Simulation summary

Crystal	Space group	Theory	Remark	Result	experiment
Cl6HfLi2	R-3, rhombohedral	HSE06	-	theoretical least direct gap 5.63 eV	-
B4Tl2Zr3	R-3m, rhombohedral	r2SCAN	-	density 8.28 g/cm³; cohesive energy 5.70 eV/atom; states at Fermi level 0.232 per eV per atom	-
BiO(NO3)	P21/c	optB86b-vdW	-	formation energy -0.83 eV per atom	-
Ag2F5Li3Sr5Te5	P2/c, monoclinic	HSE06	-	formation energy -2.32 eV per atom	-
AlLi3O4Sr	P-1, triclinic	an estimate of Ce³⁺'s light (r2SCAN+U ΔSCF and a learned potential's force constants, scaled to measurement)	-	estimated energy of Ce³⁺'s 5d-4f emission 2.66 eV	-
A15 AuZr3(321) surface	-	r2SCAN	-	surface energy 1.91 J/m²	-
BeNbNi6	Pm-3m, cubic	r2SCAN	the magnetic order is undecided	magnetic moment 0.07 μB per atom	-
GeLi2SSe2	Cmc21, orthorhombic	HSE06	-	theoretical band gap 2.79 eV	-
gamma-N4Si3	Fd-3m, cubic	r2SCAN	-	electron effective mass 0.40 electron masses	N4Si3 (amorphous): electron mass = 0.5 m_e (film, approximate value)
O9Sb8	R3m, rhombohedral	G0W0 with spin-orbit coupling	-	theoretical band gap 3.00 eV	-
B1 CdS	-	HSEsol	-	theoretical least direct gap 2.91 eV; density 6.13 g/cm³; energy above competing phases 103 meV/atom	CdS (P63mc): band gap = 2.45 eV (298 K); CdS (phase not stated): density = 4.82 g/cm³ (single crystal, hexagonal, class 6mm)
Nb6O13Ra4	I4/mmm, tetragonal	PBEsol	-	volume 14.4 Å³ per atom	-